First-principles data

Task: estimate the GGA-PBEsol result for Ca2Ti2MnO8 (C2/m, #12).
Answer: enthalpy of formation -2.9 eV per atom

Task: estimate the r²SCAN result for tetragonal zinc orthotitanate.
Answer: enthalpy of formation -2.4 eV per atom
When Zn2TiO4 (P4322) is measured, the formation enthalpy is -1649.8 kJ/mol, or -2.4427 eV/atom (tetragonal, 298 K).

Task: estimate the GGA-PBEsol result for ordered Zn0.5Cd0.5S0.75Se0.25 (Cm, #8).
Answer: enthalpy of formation -0.7 eV per atom

Q: What does GGA-PBE give for ordered Mg0.5Zn1.5SnS1.5Se1.5 (P31m, #157)?
A: The enthalpy of formation is -0.6 eV per atom.

Q: What does LDA give for PbPTe3 (R-3, #148) (remark: doubtful: it includes the strain energy of another functional's geometry)?
A: The enthalpy of formation is 0.0 eV per atom.

Q: What does GGA-PBE give for GaScO3 (C2/m, #12)?
A: The enthalpy of formation is -2.7 eV per atom.

Task: estimate the r²SCAN result for ordered Hf0.5Ti0.5N (P4/mmm, #123).
Answer: enthalpy of formation -2.0 eV per atom

Q: What does r²SCAN give for cerium trialuminide (CeAl3) (Pm-3m, #221)?
A: The enthalpy of formation is -0.3 eV per atom.

Q: What does SevenNet-0 (machine-learned potential) give for B2NAs (C2/m, #12)?
A: The enthalpy of formation is -0.1 eV per atom.

Task: estimate the GGA-PBE result for GeC3Si12 (Pm, #6) (remark: doubtful: it includes the strain energy of another functional's geometry).
Answer: enthalpy of formation 0.2 eV per atom

Q: What does PET-MAD-S 1.6 (machine-learned potential) give for Mg3InPt4Zn4 (Pmm2, #25)?
A: The enthalpy of formation is -0.6 eV per atom.

Task: estimate the MS2 result for a freestanding sheet of AlNbAs2Br2 (Pm, #6) (1 layer) (remark: doubtful: it includes the strain energy of another functional's geometry).
Answer: enthalpy of formation -0.4 eV per atom